[HSE06 hybrid DFT] ordered Ga0.125Al0.875N (space group Cm): theoretical E_gap = 5.24 eV
[r2SCAN meta-GGA] Ca2ZnN2 (space group I4/mmm): lattice contribution to the thermal conductivity at 300 K, maximized over direction (Boltzmann equation, r2SCAN functional) = 14.91 W/mK
[HSE06 hybrid DFT] β-NaFeO2-type ZnGeN2: κL along the highest-κL direction (BTE, HSE06, 300 K) = 66.36 W/mK, κL enhancement of the isotopically pure crystal over natural abundance at 300 K in HSE06 = 7.8 %
[perturbation theory (r2SCAN)] InAl2P3 (space group Cc): ε∞ used in AMSET = 8.0
[r2SCAN+rVV10] Ag2In2TeS3 (space group C2): volume per atom = 26.3 Å3/atom
[r2SCAN, quasi-harmonic to first order] NaNb3O8 (space group P21/c): mean linear thermal expansion coefficient at 300 K from r2SCAN = 7.7 ppm/°C, mean linear CTE (300–1000 K, r2SCAN) = 8.8 ppm/°C, mode-averaged Grüneisen parameter at 300 K calculated with the r²SCAN functional = 0.91, constant-volume thermal pressure coefficient at 300 K from the r2SCAN functional = 2.33 MPa/K
[HSE06 hybrid DFT] Hg3ZrSe2Br6 (space group P2_1/c): theoretical smallest valence-to-conduction band separation at the same k-point = 3.24 eV
[r2SCAN meta-GGA] BaPb3 (space group R-3m): volume per atom = 34.2 Å3/atom
[r2SCAN meta-GGA] LuFe2Al10 (space group Cmcm): intermediate principal plasma energy normalized to the largest = 0.97, flat-surface absorptance averaged over the solar spectrum = 40 %, daylight transmittance at a film thickness of 10 nm = 13 %, plasmonic quality factor −ε1/ε2 at 532 nm = 0.00, reflectivity at 532 nm = 60 %, difference in %R between polarizations (λ = 532 nm) = 7 points
[r2SCAN+U] Fe2Al2Sb2O9 (space group Pbam): r2SCAN+U BTE phonon MFP at 50% thermal conductivity accumulation at 300 K = 113.9 nm, Γ_4ph/Γ_total of heat-carrying phonons at 300 K (r2SCAN+U, BTE) = 4.2 %
[vdW-DF-cx] Nd2N (space group R-3m): mass per unit volume = 7.12 g/cc, formation energy with respect to competing phases = 58 meV atom⁻¹, density of states at the Fermi level = 0.72 per eV per atom
[r2SCAN meta-GGA] ZnAl2O4 spinel (space group Fd-3m): compression modulus = 213 GPa [lab value: bulk modulus 201.7 GPa (gahnite, powder, isothermal, third-order Birch-Murnaghan, unusually high K' = 7.62)]